Calculated properties

## Ru(0001) with one hcp-bound O atom per four top-layer Ru atoms (2×2 periodicity), Ru atom (in C10H9Ru; bonded to 10 C) of the adsorbed product of the step RuCp2 → C10H9Ru* + H* (RuCp2 dissociates at a C-H bond of a ring), areal coverage of 0.99 per square nanometer
r2SCAN+rVV10 results
remark: the product may have lower forms
shortest Ru–C bond length: 2.15 Å
longest Ru-C bond distance: 2.20 Å
vertical offset Δz from the highest non-H atom of the pre-adsorption surface: 2.7 Å